[DFT (r2SCAN)] (001)-oriented PdCuF4 surface in P21/c, No. 14: OOH adsorption energy using the regularized-restored SCAN (r²SCAN) functional = 4.32 eV
[DFT (r2SCAN)] (021)-oriented NiCu3O6 surface in Cmmm, No. 65: OOH adsorption energy using the regularized-restored SCAN (r²SCAN) functional = 4.26 eV
[DFT (r2SCAN)] NaCo3O6 in C2/m, (001) surface, slab: large: OOH adsorption energy using the regularized-restored SCAN (r²SCAN) functional = 4.03 eV
[DFT (r2SCAN)] Bi2AgAc in P4/nmm, No. 129: OOH adsorption energy using the regularized-restored SCAN (r²SCAN) functional = 2.28 eV
[DFT (r2SCAN)] Au8Sn3 in P-1, (010) surface, slab: large: OOH adsorption energy using the regularized-restored SCAN (r²SCAN) functional = 3.424 eV